Calculated properties

Formula; Symmetry; Case; experimental value; Functional; Result
HfZrZnCuSn4; Pmm2; -; -; DFT-PBEsol; E_f -0.33 eV atom⁻¹
Ir3RuS8; R-3; -; -; DFT (r2SCAN); atomic volume 15.4 A^3/atom
URh2Ge2; I4/mmm; -; URh2Ge2 (phase not stated): band gap 0 eV (a metal, no gap); PBEsol+SOC; calculated VBM–CBM gap 0.00 eV
CuGeO3; R3c; -; -; DFT-PBEsol; "N(E) within ~0.2 eV of EF 0.424 states/eV per atom; near-EF spin polarization -94.30 %; maximum local spin moment 0.611 Bohr magnetons"
AgSbAs; P213; under 1 GPa; -; MS1; atomic volume 22.2 A^3/atom
InB5PSb5; P3m1; -; -; DFT-PBEsol; calculated VBM–CBM gap 0.00 eV
Sc2PdSb3; P-4m2; -1.5% equibiaxial strain in (001); -; DFT (r2SCAN); atomic volume 22.4 A^3/atom
In4AlN4Sb; R3m; -1% equibiaxial strain in (0001); -; DFT (LDA); calculated VBM–CBM gap 0.00 eV